DFT results

Q: What does HSE06 give for Al4GeSiO10 (space group No. 38)?
A: The calculated width of the largest electronic gap close to EF is 6.500 eV and the calculated energy gap between occupied and unoccupied states is 6.500 eV.

Task: estimate the r2SCAN+SOC result for a neutral vacancy on the silicon sublattice (V_Si) (next to 2 C) in GeSiC (space group No. 8) (36-atom cell, from the pure elements) (remark: doubtful: it includes the strain energy of another functional's geometry).
Answer: E_f 2.5 eV